Computed values

| formula | symmetry | case | method | remark | result |
|---|---|---|---|---|---|
| monoclinic HfO2 | P21/c | interstitial Co, net spin 0 μB at charge -1 and 1 μB at charge -2 | HISS | a lower electronic state was found; one charge is never the lowest (negative U); such values missed their lab check | vertical photoionization energy (electron release from charge -2) 3.38 eV |
| β-Si3N4 | P63/m | interstitial Ir, net spin 0 μB at charge -1 and 1 μB at charge -2 | HSE06 | one charge is never the lowest (negative U); such energies were too low in their lab check | vertical photoionization energy (electron release from charge -2) 2.32 eV; vertical emission energy if radiative (hole capture at charge -2) 3.45 eV |